iridium (111) surface, bare before adsorption, with 11.8 × 10¹⁴ N atoms/cm² adsorbed, 0.76 nm² cell by r²SCAN+rVV10 (remark: from a provisional projection) => mean N–Ir pair ICOHP at the fcc adsorption site (added N coordinated by 3 Ir) -4.52 eV, average N-Ir bond order (ICOBI) for added N at an fcc hollow site bonded to 3 Ir 0.66